Relaxed structures from a DFT study of these cases:
- bis(ethylcyclopentadienyl)ruthenium adsorbed on Si0.5Ge0.5(100), with OH on each dimer's Si and H on its Ge, on alternate sides of the row
- the reaction O-H* + Ru(EtCp)2 → O-Ru(EtCp)* + EtCpH (Ru(EtCp)2 = bis(ethylcyclopentadienyl)ruthenium) on Si0.5Ge0.5(100), with OH on each dimer's Si and H on its Ge, on alternate sides of the row
- the reaction Ge-H* + Ru(EtCp)2 → Ge-Ru(EtCp)* + EtCpH (Ru(EtCp)2 = bis(ethylcyclopentadienyl)ruthenium) on Si0.5Ge0.5(100), with OH on each dimer's Si and H on its Ge, on alternate sides of the row
- the reaction Ru(EtCp)2 → Ru(EtCp)* + EtCp* (with further changes of bonds, opening one of the surface's Si-Ge bonds; Ru(EtCp)2 = bis(ethylcyclopentadienyl)ruthenium) on Si0.5Ge0.5(100), with OH on each dimer's Si and H on its Ge, on alternate sides of the row

They can include metastable forms and reference structures, such as a clean host or a free molecule. Learned potentials proposed many of the starting structures, and made any amorphous part.

A slab (C7Ge28H32O4RuSi28), relaxed in r2SCAN+rVV10 with the first 32 atoms held:
100
Lattice="11.0667 0 0 0 11.0667 0 0 0 32.5" pbc="T T F"
H 3.598 0.842 6.015
H 9.121 0.841 6.006
H 4.704 1.916 6.021
H 10.257 1.954 6.036
H 0.807 3.582 6.037
H 6.372 3.599 6.017
H 1.93 4.685 6.029
H 7.483 4.721 6.046
H 9.133 6.326 6.044
H 3.584 6.371 6
H 4.724 7.488 6.036
H 10.237 7.505 6.044
H 0.831 9.102 6.049
H 6.342 9.119 6.042
H 1.928 10.234 6.017
H 7.467 10.225 6.018
Ge 2.767 0 6.959
Ge 8.3 0 6.959
Si 0 2.767 6.959
Ge 5.533 2.767 6.959
Ge 2.767 5.533 6.959
Si 8.3 5.533 6.959
Si 0 8.3 6.959
Si 5.533 8.3 6.959
Si 1.383 1.383 8.343
Ge 6.917 1.383 8.343
Si 4.15 4.15 8.343
Ge 9.683 4.15 8.343
Si 1.383 6.917 8.343
Si 6.917 6.917 8.343
Ge 4.15 9.683 8.343
Ge 9.683 9.683 8.343
Si 2.724 2.81 9.677
Si 0.05 5.52 9.704
Ge 5.535 5.529 9.719
Ge 2.752 8.274 9.739
Si 8.258 8.305 9.692
Si 5.546 11.056 9.716
Ge 0.004 0.037 9.76
Ge 8.332 2.735 9.783
Ge 4.12 1.397 10.998
Ge 9.673 6.909 10.997
Si 1.37 4.137 11.134
Si 6.933 4.156 11.057
Si 1.4 9.692 11.064
Si 9.718 1.392 11.215
Ge 4.157 6.913 11.212
Ge 6.9 9.674 11.164
Si 8.284 5.536 12.344
Ge 5.528 2.795 12.394
Ge 11.053 8.331 12.399
Si 2.778 11.05 12.358
Si 0.041 2.759 12.556
Ge 2.731 5.495 12.627
Si 5.528 8.302 12.618
Ge 8.342 11.065 12.624
Si 1.45 1.284 13.8
Ge 9.642 4.212 13.838
Si 6.99 6.852 13.794
Si 4.079 9.753 13.842
Ge 6.835 1.432 13.933
Si 9.733 9.605 13.93
Ge 4.219 4.101 14
Ge 1.303 6.977 13.972
Si 10.379 6.165 14.997
Si 5.012 0.423 15.112
Ge 3.259 2.154 15.135
Ge 7.77 3.337 15.145
Si 6.078 5.128 15.127
Ge 2.243 8.905 15.14
Si 0.462 10.617 15.07
Ge 8.662 7.87 15.192
O 0.027 0.056 16.604
H 2.811 2.458 16.586
H 8.187 2.995 16.594
H 2.644 8.582 16.593
O 5.392 10.94 16.639
O 5.761 5.647 16.673
O 10.368 5.961 16.726
H 0.635 0.693 16.993
H 6.435 6.271 16.995
H 5.901 0.48 17.184
H 10.984 5.38 17.184
Ru 8.934 7.326 17.598
H 8.68 10.101 18.019
H 6.407 8.615 18.085
C 8.536 9.159 18.529
H 0.948 7.277 18.572
C 7.35 8.368 18.551
H 0.116 9.642 18.625
C 7.654 7.171 19.293
C 9.566 8.457 19.267
C 10.963 8.952 19.445
H 6.969 6.352 19.461
C 0.95 7.853 19.5
H 1.947 8.278 19.623
C 8.993 7.25 19.784
H 0.777 7.166 20.33
H 9.492 6.509 20.389
H 10.999 9.545 20.368

A slab (C7Ge28H32O4RuSi28), relaxed in r2SCAN+rVV10 with the first 32 atoms held:
100
Lattice="11.0667 0 0 0 11.0667 0 0 0 32.5" pbc="T T F"
H 3.598 0.842 6.015
H 9.121 0.841 6.006
H 4.704 1.916 6.021
H 10.257 1.954 6.036
H 0.807 3.582 6.037
H 6.372 3.599 6.017
H 1.93 4.685 6.029
H 7.483 4.721 6.046
H 9.133 6.326 6.044
H 3.584 6.371 6
H 4.724 7.488 6.036
H 10.237 7.505 6.044
H 0.831 9.102 6.049
H 6.342 9.119 6.042
H 1.928 10.234 6.017
H 7.467 10.225 6.018
Ge 2.767 0 6.959
Ge 8.3 0 6.959
Si 0 2.767 6.959
Ge 5.533 2.767 6.959
Ge 2.767 5.533 6.959
Si 8.3 5.533 6.959
Si 0 8.3 6.959
Si 5.533 8.3 6.959
Si 1.383 1.383 8.343
Ge 6.917 1.383 8.343
Si 4.15 4.15 8.343
Ge 9.683 4.15 8.343
Si 1.383 6.917 8.343
Si 6.917 6.917 8.343
Ge 4.15 9.683 8.343
Ge 9.683 9.683 8.343
Si 2.724 2.81 9.677
Si 0.049 5.52 9.704
Ge 5.535 5.53 9.719
Ge 2.753 8.274 9.739
Si 8.258 8.305 9.692
Si 5.546 11.056 9.716
Ge 0.004 0.036 9.76
Ge 8.332 2.736 9.783
Ge 4.12 1.398 10.998
Ge 9.673 6.91 10.997
Si 1.37 4.136 11.133
Si 6.933 4.157 11.057
Si 1.402 9.693 11.064
Si 9.717 1.391 11.214
Ge 4.159 6.913 11.213
Ge 6.9 9.674 11.165
Si 8.284 5.536 12.345
Ge 5.529 2.797 12.394
Ge 11.053 8.332 12.398
Si 2.78 11.049 12.359
Si 0.04 2.757 12.553
Ge 2.731 5.495 12.626
Si 5.529 8.302 12.621
Ge 8.342 11.064 12.625
Si 1.45 1.284 13.798
Ge 9.642 4.209 13.835
Si 6.992 6.852 13.798
Si 4.08 9.753 13.846
Ge 6.834 1.433 13.933
Si 9.733 9.603 13.931
Ge 4.219 4.102 14
Ge 1.303 6.978 13.969
Si 10.382 6.16 14.994
Si 5.011 0.426 15.115
Ge 3.257 2.155 15.134
Ge 7.769 3.337 15.146
Si 6.078 5.128 15.129
Ge 2.241 8.904 15.142
Si 0.463 10.617 15.068
Ge 8.667 7.867 15.197
O 0.032 0.061 16.602
H 2.807 2.46 16.585
H 8.186 2.997 16.595
H 2.641 8.58 16.594
O 5.396 10.958 16.646
O 5.757 5.645 16.675
O 10.382 5.947 16.721
H 0.621 0.725 16.975
H 6.412 6.286 16.997
H 5.911 0.506 17.176
H 11.022 5.387 17.172
Ru 9.027 7.379 17.603
H 9.021 10.171 17.949
H 6.631 8.882 18.105
H 1.078 7.112 18.543
C 8.808 9.26 18.49
H 0.422 9.527 18.522
C 7.559 8.574 18.564
C 9.794 8.497 19.23
C 7.782 7.375 19.326
C 0.162 8.886 19.37
H 7.037 6.62 19.532
C 1.129 7.712 19.454
H 2.156 8.064 19.56
C 9.136 7.356 19.789
H 0.909 7.065 20.305
H 0.26 9.51 20.269
H 9.585 6.592 20.405

A slab (Ge28H24O4Si28), relaxed in r2SCAN+rVV10 with the first 32 atoms held:
84
Lattice="11.0667 0 0 0 11.0667 0 0 0 32.5" pbc="T T F"
H 3.598 0.842 6.015
H 9.121 0.841 6.006
H 4.704 1.916 6.021
H 10.257 1.954 6.036
H 0.807 3.582 6.037
H 6.372 3.599 6.017
H 1.93 4.685 6.029
H 7.483 4.721 6.046
H 9.133 6.326 6.044
H 3.584 6.371 6
H 4.724 7.488 6.036
H 10.237 7.505 6.044
H 0.831 9.102 6.049
H 6.342 9.119 6.042
H 1.928 10.234 6.017
H 7.467 10.225 6.018
Ge 2.767 0 6.959
Ge 8.3 0 6.959
Si 0 2.767 6.959
Ge 5.533 2.767 6.959
Ge 2.767 5.533 6.959
Si 8.3 5.533 6.959
Si 0 8.3 6.959
Si 5.533 8.3 6.959
Si 1.383 1.383 8.343
Ge 6.917 1.383 8.343
Si 4.15 4.15 8.343
Ge 9.683 4.15 8.343
Si 1.383 6.917 8.343
Si 6.917 6.917 8.343
Ge 4.15 9.683 8.343
Ge 9.683 9.683 8.343
Si 2.723 2.809 9.674
Si 0.047 5.517 9.702
Ge 5.536 5.529 9.721
Ge 2.755 8.275 9.742
Si 8.257 8.306 9.688
Si 5.547 11.05 9.714
Ge 0.001 0.041 9.761
Ge 8.334 2.738 9.786
Ge 4.117 1.389 10.988
Ge 9.664 6.907 10.99
Si 1.364 4.132 11.129
Si 6.936 4.158 11.063
Si 1.399 9.697 11.06
Si 9.717 1.394 11.224
Ge 4.164 6.915 11.218
Ge 6.905 9.671 11.165
Ge 5.539 2.771 12.379
Si 8.281 5.544 12.357
Ge 11.056 8.324 12.377
Si 2.772 11.055 12.358
Si 0.035 2.766 12.566
Ge 2.725 5.491 12.611
Si 5.537 8.307 12.63
Ge 8.34 11.06 12.633
Si 1.448 1.289 13.809
Ge 9.64 4.237 13.844
Si 6.989 6.849 13.836
Si 4.087 9.767 13.836
Ge 6.833 1.423 13.949
Ge 1.3 6.986 13.939
Si 9.769 9.611 13.919
Ge 4.221 4.087 13.951
Si 4.984 0.454 15.13
Ge 3.251 2.176 15.131
Ge 7.773 3.331 15.146
Si 6.06 5.101 15.117
Si 10.544 6.039 15.139
Ge 8.8 7.776 15.12
Ge 2.265 8.889 15.124
Si 0.492 10.603 15.08
H 2.824 2.503 16.577
H 8.192 3.007 16.595
O 5.718 5.678 16.635
H 8.37 8.144 16.551
H 2.667 8.55 16.569
O 0.01 11.052 16.605
O 5.271 0.082 16.721
O 11.015 5.608 16.668
H 5.868 10.415 16.898
H 0.665 0.441 17.142
H 5.22 5.101 17.22
H 10.378 5.117 17.195

A slab (C7Ge28H32O4RuSi28), relaxed in r2SCAN+rVV10 with the first 32 atoms held:
100
Lattice="11.0667 0 0 0 11.0667 0 0 0 32.5" pbc="T T F"
H 3.598 0.842 6.015
H 9.121 0.841 6.006
H 4.704 1.916 6.021
H 10.257 1.954 6.036
H 0.807 3.582 6.037
H 6.372 3.599 6.017
H 1.93 4.685 6.029
H 7.483 4.721 6.046
H 9.133 6.326 6.044
H 3.584 6.371 6
H 4.724 7.488 6.036
H 10.237 7.505 6.044
H 0.831 9.102 6.049
H 6.342 9.119 6.042
H 1.928 10.234 6.017
H 7.467 10.225 6.018
Ge 2.767 0 6.959
Ge 8.3 0 6.959
Si 0 2.767 6.959
Ge 5.533 2.767 6.959
Ge 2.767 5.533 6.959
Si 8.3 5.533 6.959
Si 0 8.3 6.959
Si 5.533 8.3 6.959
Si 1.383 1.383 8.343
Ge 6.917 1.383 8.343
Si 4.15 4.15 8.343
Ge 9.683 4.15 8.343
Si 1.383 6.917 8.343
Si 6.917 6.917 8.343
Ge 4.15 9.683 8.343
Ge 9.683 9.683 8.343
Si 2.723 2.809 9.673
Si 0.044 5.519 9.703
Ge 5.535 5.531 9.723
Ge 2.755 8.277 9.743
Si 8.257 8.305 9.688
Si 5.548 11.047 9.712
Ge 0.002 0.04 9.762
Ge 8.334 2.739 9.787
Ge 4.115 1.383 10.981
Ge 9.659 6.905 10.994
Si 1.365 4.134 11.126
Si 6.936 4.16 11.063
Si 1.397 9.694 11.065
Si 9.717 1.394 11.224
Ge 4.164 6.919 11.221
Ge 6.904 9.668 11.166
Ge 5.535 2.767 12.365
Si 8.271 5.549 12.367
Ge 11.055 8.319 12.383
Si 2.774 11.055 12.36
Si 0.037 2.768 12.563
Ge 2.726 5.492 12.608
Si 5.539 8.308 12.639
Ge 8.34 11.057 12.631
Si 1.451 1.294 13.808
Ge 9.644 4.24 13.838
Si 4.089 9.773 13.844
Ge 6.833 1.426 13.937
Ge 4.227 4.087 13.934
Si 6.973 6.843 13.859
Ge 1.303 6.983 13.947
Si 9.768 9.61 13.923
Si 4.984 0.472 15.127
Ge 3.249 2.195 15.131
Ge 7.781 3.329 15.133
Si 6.047 5.077 15.144
Si 10.543 6.038 15.145
Ge 8.797 7.773 15.122
Ge 2.263 8.893 15.129
Si 0.49 10.61 15.077
O 0.017 0.005 16.604
H 2.811 2.529 16.574
H 8.231 2.978 16.566
H 8.379 8.141 16.56
H 2.663 8.558 16.577
O 5.296 0.106 16.723
O 5.601 5.453 16.668
O 10.995 5.607 16.682
H 5.912 10.452 16.88
H 0.639 0.569 17.074
H 10.312 5.201 17.224
Ru 5.293 4.589 18.346
H 8.299 5.412 18.345
H 4.503 1.851 18.373
H 7.115 2.441 18.498
H 9.071 3.884 18.796
C 4.939 2.618 18.995
C 6.336 2.936 19.059
C 8.765 4.864 19.17
H 9.659 5.402 19.489
C 4.245 3.508 19.874
H 3.175 3.556 20.01
C 6.504 4.042 19.967
C 7.781 4.729 20.329
C 5.201 4.371 20.473
H 7.539 5.719 20.724
H 8.255 4.176 21.149
H 4.984 5.194 21.138

A slab (C7Ge28H32O4RuSi28), relaxed in r2SCAN+rVV10 with the first 32 atoms held:
100
Lattice="11.0667 0 0 0 11.0667 0 0 0 32.5" pbc="T T F"
H 3.598 0.842 6.015
H 9.121 0.841 6.006
H 4.704 1.916 6.021
H 10.257 1.954 6.036
H 0.807 3.582 6.037
H 6.372 3.599 6.017
H 1.93 4.685 6.029
H 7.483 4.721 6.046
H 9.133 6.326 6.044
H 3.584 6.371 6
H 4.724 7.488 6.036
H 10.237 7.505 6.044
H 0.831 9.102 6.049
H 6.342 9.119 6.042
H 1.928 10.234 6.017
H 7.467 10.225 6.018
Ge 2.767 0 6.959
Ge 8.3 0 6.959
Si 0 2.767 6.959
Ge 5.533 2.767 6.959
Ge 2.767 5.533 6.959
Si 8.3 5.533 6.959
Si 0 8.3 6.959
Si 5.533 8.3 6.959
Si 1.383 1.383 8.343
Ge 6.917 1.383 8.343
Si 4.15 4.15 8.343
Ge 9.683 4.15 8.343
Si 1.383 6.917 8.343
Si 6.917 6.917 8.343
Ge 4.15 9.683 8.343
Ge 9.683 9.683 8.343
Si 2.726 2.81 9.671
Si 0.049 5.518 9.704
Ge 5.535 5.525 9.727
Ge 2.756 8.272 9.744
Si 8.26 8.304 9.681
Si 5.545 11.057 9.711
Ge 0.002 0.036 9.761
Ge 8.33 2.741 9.791
Ge 4.12 1.398 10.99
Ge 9.664 6.909 10.989
Si 1.378 4.137 11.127
Si 6.928 4.153 11.079
Si 1.396 9.689 11.064
Ge 6.903 9.667 11.145
Si 9.721 1.395 11.22
Ge 4.158 6.908 11.225
Si 2.767 11.062 12.347
Ge 5.529 2.774 12.412
Si 8.267 5.561 12.355
Ge 11.062 8.31 12.391
Si 0.054 2.765 12.552
Ge 2.735 5.479 12.639
Si 5.537 8.313 12.613
Ge 8.349 11.038 12.609
Si 1.465 1.3 13.811
Ge 9.668 4.254 13.798
Si 6.971 6.874 13.839
Si 4.075 9.763 13.811
Ge 6.834 1.363 13.934
Si 9.775 9.611 13.917
Ge 4.237 4.104 14.02
Ge 1.296 6.968 13.971
Ge 7.799 3.295 15.036
Si 4.988 0.415 15.128
Si 6.153 5.066 15.13
Ge 8.785 7.792 15.116
Ge 2.257 8.897 15.121
Si 0.489 10.623 15.072
Ge 3.272 2.166 15.157
Si 10.506 6.044 15.154
O 0.021 0.031 16.598
H 2.823 2.448 16.608
H 8.463 3.036 16.631
H 8.365 8.156 16.55
H 2.684 8.583 16.569
O 6.213 5.225 16.748
O 10.853 5.564 16.705
O 5.332 10.998 16.687
H 5.326 10.048 16.832
H 0.613 0.653 17.031
H 10.131 5.08 17.127
H 10.639 2.861 17.632
Ru 7.242 3.711 17.584
H 8.478 1.228 18.427
H 5.81 1.401 18.446
C 10.86 2.792 18.7
C 7.909 2.057 18.821
C 6.487 2.154 18.821
H 0.817 3.135 18.852
H 10.804 1.74 18.988
C 8.446 3.291 19.307
H 10.038 4.697 19.329
C 6.128 3.419 19.415
C 9.887 3.629 19.522
H 5.124 3.799 19.527
C 7.322 4.122 19.695
H 7.398 5.123 20.095
H 10.109 3.492 20.588

A slab (Ge28H24O4Si28), relaxed in r2SCAN+rVV10 with the first 32 atoms held:
84
Lattice="11.0667 0 0 0 11.0667 0 0 0 32.5" pbc="T T F"
H 3.598 0.842 6.015
H 9.121 0.841 6.005
H 4.704 1.916 6.021
H 10.257 1.954 6.036
H 0.807 3.582 6.037
H 6.372 3.599 6.017
H 1.93 4.685 6.029
H 7.483 4.721 6.046
H 9.133 6.326 6.044
H 3.584 6.371 6
H 4.724 7.489 6.036
H 10.237 7.505 6.044
H 0.831 9.102 6.049
H 6.342 9.119 6.042
H 1.928 10.234 6.017
H 7.467 10.225 6.018
Ge 2.767 0 6.959
Ge 8.3 0 6.959
Si 0 2.767 6.959
Ge 5.533 2.767 6.959
Ge 2.767 5.533 6.959
Si 8.3 5.533 6.959
Si 0 8.3 6.959
Si 5.533 8.3 6.959
Si 1.383 1.383 8.343
Ge 6.917 1.383 8.343
Si 4.15 4.15 8.343
Ge 9.683 4.15 8.343
Si 1.383 6.917 8.343
Si 6.917 6.917 8.343
Ge 4.15 9.683 8.343
Ge 9.683 9.683 8.343
Si 2.723 2.809 9.674
Si 0.047 5.517 9.703
Ge 5.537 5.53 9.721
Ge 2.755 8.275 9.742
Si 8.257 8.305 9.688
Si 5.547 11.051 9.714
Ge 0.002 0.042 9.761
Ge 8.334 2.738 9.786
Ge 4.115 1.388 10.988
Ge 9.662 6.903 10.99
Si 1.364 4.131 11.13
Si 6.937 4.159 11.064
Si 1.398 9.697 11.06
Si 9.718 1.395 11.225
Ge 4.166 6.916 11.217
Ge 6.905 9.671 11.164
Ge 5.533 2.777 12.374
Si 8.286 5.538 12.364
Ge 11.052 8.324 12.375
Si 2.771 11.054 12.36
Si 0.036 2.766 12.571
Ge 2.725 5.494 12.609
Si 5.54 8.306 12.631
Ge 8.34 11.061 12.63
Si 1.449 1.288 13.813
Si 6.984 6.841 13.835
Si 4.083 9.761 13.837
Ge 6.834 1.434 13.935
Ge 9.647 4.235 13.861
Ge 1.292 6.982 13.936
Si 9.767 9.612 13.919
Ge 4.213 4.084 13.952
Si 5.007 0.431 15.113
Ge 3.262 2.165 15.13
Si 6.044 5.09 15.12
Ge 8.787 7.782 15.121
Ge 2.262 8.882 15.124
Si 0.491 10.599 15.081
Ge 7.771 3.335 15.152
Si 10.521 6.06 15.154
H 2.828 2.497 16.575
H 8.167 2.99 16.601
O 5.562 5.529 16.645
H 8.36 8.14 16.555
H 2.663 8.541 16.569
O 5.372 10.944 16.635
O 0.003 11.04 16.605
O 10.81 5.708 16.747
H 0.51 5.163 16.943
H 6.146 6.116 17.133
H 0.66 0.399 17.162
H 5.937 0.437 17.174

A slab (C14Ge28H42O4RuSi28), relaxed in r2SCAN+rVV10 with the first 32 atoms held:
117
Lattice="11.0667 0 0 0 11.0667 0 0 0 32.5" pbc="T T F"
H 3.598 0.842 6.015
H 9.121 0.841 6.005
H 4.704 1.916 6.021
H 10.257 1.954 6.036
H 0.807 3.582 6.037
H 6.372 3.599 6.017
H 1.93 4.685 6.029
H 7.483 4.721 6.046
H 9.133 6.326 6.044
H 3.584 6.371 6
H 4.724 7.489 6.036
H 10.237 7.505 6.044
H 0.831 9.102 6.049
H 6.342 9.119 6.042
H 1.928 10.234 6.017
H 7.467 10.225 6.018
Ge 2.767 0 6.959
Ge 8.3 0 6.959
Si 0 2.767 6.959
Ge 5.533 2.767 6.959
Ge 2.767 5.533 6.959
Si 8.3 5.533 6.959
Si 0 8.3 6.959
Si 5.533 8.3 6.959
Si 1.383 1.383 8.343
Ge 6.917 1.383 8.343
Si 4.15 4.15 8.343
Ge 9.683 4.15 8.343
Si 1.383 6.917 8.343
Si 6.917 6.917 8.343
Ge 4.15 9.683 8.343
Ge 9.683 9.683 8.343
Si 5.531 0.017 9.736
Si 2.736 2.812 9.687
Si 0.071 5.506 9.734
Ge 5.52 5.536 9.719
Ge 2.73 8.291 9.721
Si 8.266 8.284 9.677
Ge 0.006 0.035 9.753
Ge 8.349 2.719 9.764
Si 6.929 4.12 11.006
Ge 9.648 6.878 11.01
Ge 4.134 1.459 11.07
Ge 6.89 9.643 11.114
Si 1.387 9.695 11.069
Si 9.744 1.397 11.21
Si 1.451 4.152 11.182
Ge 4.104 6.932 11.186
Si 8.206 5.496 12.331
Si 2.76 0.003 12.361
Ge 11.042 8.298 12.386
Ge 5.56 2.901 12.496
Ge 8.338 11.014 12.529
Si 0.074 2.778 12.552
Si 5.505 8.293 12.569
Ge 2.856 5.492 12.744
Si 6.671 6.6 13.742
Si 1.433 1.267 13.825
Ge 6.86 1.355 13.849
Ge 9.613 4.206 13.784
Si 4.036 9.732 13.813
Si 9.663 9.549 13.879
Ge 1.253 6.944 13.984
Ge 4.825 4.628 14.17
Ge 8.554 7.681 14.981
Si 5.109 0.333 15.097
Si 10.375 6.044 15.109
Ge 2.198 8.885 15.127
Si 0.396 10.563 15.063
Ge 8.219 2.794 15.2
Ge 3.176 1.918 15.436
H 9.204 1.926 16.018
H 1.986 5.337 16.262
Ru 4.421 3.781 16.439
H 8.225 8.086 16.439
H 7.19 6.122 16.575
H 2.61 8.607 16.586
O 5.5 10.753 16.566
O 11.019 11.003 16.603
H 2.574 1.119 16.65
O 10.582 5.636 16.712
Si 6.824 3.902 16.85
H 4.295 6.633 16.792
C 2.73 5.033 16.981
H 0.638 0.42 17.077
O 7.5 5.41 17.149
H 5.876 0.315 17.201
H 0.783 3.05 17.21
H 9.725 5.573 17.161
C 3.957 5.717 17.256
H 7.682 0.868 17.648
C 2.607 3.925 17.887
C 1.385 3.1 18.122
H 8.63 3.262 18.255
C 4.61 4.996 18.3
C 7.287 1.546 18.395
H 1.682 2.081 18.384
C 7.576 2.999 18.418
C 3.783 3.896 18.675
H 4.067 0.158 18.828
H 5.528 5.291 18.781
H 0.24 4.713 19.014
H 6.341 10.189 19.149
C 0.551 3.697 19.26
H 10.728 3.09 19.435
H 4.019 3.166 19.434
C 6.551 1.213 19.494
C 7.038 3.445 19.715
C 5.969 10.948 19.843
C 4.437 10.96 19.821
H 7.138 4.45 20.101
H 4.033 9.98 20.08
H 1.126 3.729 20.187
C 6.406 2.403 20.312
H 4.041 0.619 20.536
H 6.31 10.656 20.842
H 5.883 2.434 21.261

A slab (C14Ge28H42O4RuSi28), relaxed in r2SCAN+rVV10 with the first 32 atoms held:
117
Lattice="11.0667 0 0 0 11.0667 0 0 0 32.5" pbc="T T F"
H 3.598 0.842 6.015
H 9.121 0.841 6.005
H 4.704 1.916 6.021
H 10.257 1.954 6.036
H 0.807 3.582 6.037
H 6.372 3.599 6.016
H 1.93 4.685 6.029
H 7.483 4.721 6.046
H 9.133 6.326 6.044
H 3.584 6.371 6
H 4.724 7.488 6.036
H 10.237 7.505 6.044
H 0.831 9.102 6.049
H 6.342 9.119 6.042
H 1.928 10.234 6.016
H 7.467 10.225 6.018
Ge 2.767 0 6.959
Ge 8.3 0 6.959
Si 0 2.767 6.959
Ge 5.533 2.767 6.959
Ge 2.767 5.533 6.959
Si 8.3 5.533 6.959
Si 0 8.3 6.959
Si 5.533 8.3 6.959
Si 1.383 1.383 8.343
Ge 6.917 1.383 8.343
Si 4.15 4.15 8.343
Ge 9.683 4.15 8.343
Si 1.383 6.917 8.343
Si 6.917 6.917 8.343
Ge 4.15 9.683 8.343
Ge 9.683 9.683 8.343
Si 5.531 0.016 9.736
Si 2.736 2.812 9.687
Si 0.071 5.506 9.734
Ge 5.52 5.536 9.719
Ge 2.73 8.291 9.721
Si 8.265 8.284 9.678
Ge 0.006 0.035 9.753
Ge 8.349 2.719 9.765
Si 6.928 4.12 11.007
Ge 9.647 6.878 11.01
Ge 4.134 1.459 11.07
Ge 6.889 9.643 11.115
Si 1.386 9.694 11.069
Si 9.744 1.396 11.21
Si 1.451 4.152 11.182
Ge 4.104 6.931 11.187
Si 8.205 5.497 12.33
Si 2.76 0.003 12.36
Ge 11.042 8.297 12.386
Ge 5.56 2.9 12.497
Ge 8.338 11.014 12.53
Si 0.074 2.778 12.552
Si 5.505 8.293 12.57
Ge 2.855 5.492 12.744
Si 6.671 6.6 13.743
Si 1.432 1.267 13.825
Ge 6.862 1.355 13.85
Ge 9.614 4.207 13.782
Si 4.036 9.732 13.814
Si 9.662 9.548 13.878
Ge 1.253 6.944 13.984
Ge 4.822 4.624 14.172
Ge 8.553 7.681 14.982
Si 5.111 0.332 15.098
Si 10.374 6.044 15.109
Ge 2.199 8.885 15.127
Si 0.395 10.562 15.063
Ge 8.219 2.797 15.2
Ge 3.175 1.915 15.436
H 9.207 1.931 16.017
H 1.979 5.331 16.265
Ru 4.417 3.777 16.442
H 8.225 8.086 16.439
H 2.573 1.114 16.649
H 7.18 6.121 16.577
H 2.61 8.607 16.587
O 5.502 10.75 16.566
O 11.016 11.001 16.602
O 10.582 5.636 16.712
Si 6.82 3.899 16.849
H 4.287 6.627 16.799
C 2.724 5.026 16.984
H 0.634 0.418 17.078
H 5.88 0.31 17.202
H 0.782 3.037 17.206
O 7.491 5.409 17.151
H 9.725 5.575 17.162
C 3.95 5.711 17.261
H 7.698 0.868 17.637
C 2.602 3.915 17.887
C 1.381 3.09 18.12
H 8.626 3.267 18.256
C 4.603 4.988 18.304
C 7.297 1.54 18.387
H 1.679 2.071 18.385
C 7.574 2.996 18.416
C 3.777 3.887 18.677
H 4.087 0.096 18.846
H 5.52 5.283 18.786
H 0.229 4.701 19.004
H 6.381 10.17 19.135
C 0.542 3.687 19.254
H 10.719 3.079 19.428
H 4.014 3.156 19.435
C 6.569 1.194 19.487
C 7.032 3.431 19.715
C 4.475 10.911 19.836
C 6.008 10.92 19.836
H 7.123 4.435 20.105
H 4.09 9.927 20.108
H 1.114 3.723 20.183
C 6.412 2.381 20.31
H 4.079 0.569 20.552
H 6.367 10.63 20.83
H 5.892 2.403 21.26

A slab (C14Ge28H42O4RuSi28), relaxed in r2SCAN+rVV10 with the first 32 atoms held:
117
Lattice="11.0667 0 0 0 11.0667 0 0 0 32.5" pbc="T T F"
H 3.598 0.842 6.015
H 9.121 0.841 6.005
H 4.704 1.916 6.021
H 10.257 1.954 6.036
H 0.807 3.582 6.037
H 6.372 3.599 6.017
H 1.93 4.685 6.029
H 7.483 4.721 6.046
H 9.133 6.326 6.044
H 3.584 6.371 6
H 4.724 7.489 6.036
H 10.237 7.505 6.044
H 0.831 9.102 6.049
H 6.342 9.119 6.042
H 1.928 10.234 6.017
H 7.467 10.225 6.018
Ge 2.767 0 6.959
Ge 8.3 0 6.959
Si 0 2.767 6.959
Ge 5.533 2.767 6.959
Ge 2.767 5.533 6.959
Si 8.3 5.533 6.959
Si 0 8.3 6.959
Si 5.533 8.3 6.959
Si 1.383 1.383 8.343
Ge 6.917 1.383 8.343
Si 4.15 4.15 8.343
Ge 9.683 4.15 8.343
Si 1.383 6.917 8.343
Si 6.917 6.917 8.343
Ge 4.15 9.683 8.343
Ge 9.683 9.683 8.343
Si 2.721 2.811 9.676
Si 0.047 5.518 9.705
Ge 5.536 5.528 9.721
Ge 2.753 8.273 9.738
Si 8.26 8.303 9.689
Si 5.547 11.051 9.714
Ge 0.001 0.043 9.761
Ge 8.335 2.74 9.783
Ge 4.117 1.391 10.987
Ge 9.665 6.904 10.999
Si 1.36 4.132 11.136
Si 6.944 4.162 11.062
Si 1.395 9.691 11.055
Si 9.723 1.405 11.223
Ge 4.153 6.906 11.214
Ge 6.906 9.67 11.162
Si 2.767 11.051 12.347
Ge 5.546 2.776 12.37
Si 8.288 5.536 12.371
Ge 11.058 8.322 12.386
Ge 8.346 0.003 12.618
Si 0.031 2.776 12.585
Ge 2.718 5.488 12.625
Si 5.531 8.295 12.611
Si 1.448 1.281 13.807
Si 6.97 6.842 13.825
Si 4.086 9.753 13.81
Ge 6.85 1.436 13.934
Ge 9.644 4.248 13.891
Si 9.768 9.628 13.912
Ge 4.231 4.08 13.952
Ge 1.283 6.974 13.967
Si 5.011 0.429 15.079
Ge 3.277 2.143 15.102
Si 6.054 5.109 15.144
Ge 8.749 7.82 15.098
Ge 2.27 8.889 15.116
Si 0.498 10.599 15.086
Ge 7.766 3.332 15.174
Si 10.476 6.104 15.186
H 3.037 5.054 16.494
H 8.32 8.191 16.527
H 2.907 2.434 16.562
H 8.167 2.973 16.618
O 5.708 5.724 16.636
H 2.675 8.581 16.57
O 0.042 11.03 16.625
O 5.322 0.028 16.669
O 10.665 5.832 16.799
H 6.024 10.453 16.817
H 0.439 5.483 17.126
H 0.753 0.194 17.23
H 5.219 5.179 17.277
C 2.693 5.131 17.516
H 1.293 3.385 17.721
H 5.089 1.919 18.05
H 3.331 0.263 18.242
C 1.766 4.249 18.165
H 3.724 6.972 18.257
C 3.045 6.156 18.449
H 1.975 1.35 18.57
H 6.544 4.126 18.601
C 5.02 2.518 18.946
C 2.597 0.557 18.995
C 5.786 3.689 19.235
H 9.877 4.48 19.219
H 1.969 10.757 19.216
Ru 3.649 4.209 19.254
C 1.541 4.726 19.496
C 2.336 5.905 19.661
C 4.175 2.243 20.069
C 10.218 4.707 20.231
C 3.273 1.064 20.265
H 10.203 5.792 20.344
H 0.549 3.065 20.368
C 0.56 4.154 20.467
C 5.416 4.152 20.533
H 2.389 6.5 20.561
H 3.865 0.25 20.702
H 9.507 4.276 20.939
H 2.517 1.324 21.011
C 4.426 3.26 21.045
H 5.814 5.02 21.034
H 0.887 4.376 21.487
H 3.939 3.335 22.006
